Al4In2Te5Se in Cm, no. 8 by LDA -> hole eff. mass (directional harmonic avg.) 1.021 m0
CoNb4As in P4/mcc, no. 124, (101) surface plane, 7.8 Å film by rMS-RPBEl (remark: doubtful: it includes the strain energy of another functional's geometry) -> surface energy σ 2.2 J/m²
Nb3AsTe3 in P63/m, no. 176, point defect Se_Te, 1 in 18 by r2SCAN -> DOS within ~0.4 eV of E_F 0.411 states/eV per atom
Ag9BS6 in P1, neutral B-on-S antisite (site 3 of 6), 32-atom cell, from the pure elements by r2SCAN+D3(BJ) -> formation energy E_f 3.1 eV
ordered Mg0.4Cd0.4Zn0.2S in Imm2, no. 44 by HSE06 -> length of lattice vector a 4.028 Å, b-axis lattice constant 4.029 Å, lattice parameter c 28.57 Å, volumetric mass density 3.575 g/cc, average nearest-neighbor distance 2.446 Å, minimum nearest-neighbour distance 2.381 Å
lithium tetracyanoborate in P-43m, no. 215 by r2SCAN -> length of lattice vector a 5.490 Å [observed: a = 5.476 Å (cubic)]
ordered In0.5Al0.5As0.5Sb0.5 in R3m, no. 160, (11-20) surface plane, 6.5 Å film by PBEsol -> calculated smallest valence-to-conduction band gap at the same k-point 0.329 eV
GaCo4Mn3 in I4/mmm, no. 139, (100) surface plane, 9.9 Å film by r2SCAN -> vacuum work function 4.5 eV
CaTcF6 in Fm-3m, (001) surface, 8.3 Å film by PBEsol -> DOS within ~0.2 eV of E_F 1.952 states/eV per atom
Ta2Mn2O7 in C2/m, no. 12, (010) surface plane, 8.9 Å film by MVS (remark: not the ground state) -> maximum local spin moment 4.564 μB
BaH2Ni3V2O10 in R-3m by HSE06 (remark: not the ground state) -> calculated max. energy gap near E_F 3.593 eV, calculated E_LUMO − E_HOMO 3.593 eV, maximum local spin moment 1.726 μB
CuHg2AlTe4 in Pmn21, As substituting for Te (site 1 of 3), 12.5% As by HSE06 (remark: doubtful: the run may have ended in a false, metastable or unconverged electronic or spin state) -> calculated E_LUMO − E_HOMO 0.000 eV